First-principles data

Calculations on an isolated slab with 4 metal-atom layers built from bulk ferroelectric Pca21 ZrO₂ in the (001) orientation (polar axis c, in-plane lattice relaxed, with areas as cut, bare, faces named by its polarization as cut) with one-shot HSE06 on r2SCAN+rVV10 orbitals and geometries (remark: not checked against measurements) yield an energy of the crystal that it was cut from relative to the bulk monoclinic (P21/c) phase of 62.4 meV per cation.

With r2SCAN+rVV10, we obtain for a free-standing (111) film of 2 cation layers cut from polar orthorhombic (Pca21) HfO2 (polar axis c, 1×2 cell, with 1 × (O²⁻ added on the positive face and O²⁻ taken off on the negative face) per 90 Å² cell, faces named by its polarization as cut) (remark: not checked against measurements) an energy of the crystal that it was cut from relative to the bulk monoclinic (P21/c) phase of 44.8 meV per cation.